First-principles data

At the HSE level, BiHfSb (P4/nmm) (1/1 superlattice) shows a single-crystal elastic constant C44 of 19.32 GPa, a highest zone-center phonon frequency of the computed cell of 160.9 cm-1, a Voigt-Reuss-Hill Poisson ratio ν<sub>VRH</sub> of 0.323, a longitudinal wave velocity of the polycrystalline aggregate of 3.465 km s⁻¹, a polycrystalline transverse sound velocity of 1.773 km s⁻¹ and a θ<sub>D</sub>^el of 200.3 K.
At the GGA-PBEsol level, Nb<sub>2</sub>LuYO<sub>8</sub> (C2) (1/1 superlattice) shows a ΔE<sub>f</sub> of -3.27 eV atom⁻¹.
According to rev-vdW-DF2, Pt<sub>2</sub>TiS<sub>6</sub> (R-3) has an average volume per atom of 19.1 Å3/atom.
At the optPBE-vdW level, bismuth selenide iodide (P6<sub>3</sub>mc) shows a single-crystal elastic constant C33 of 20.31 GPa, a single-crystal elastic constant C44 of 5.89 GPa and a Voigt-Reuss-Hill Poisson ratio ν<sub>VRH</sub> of 0.279.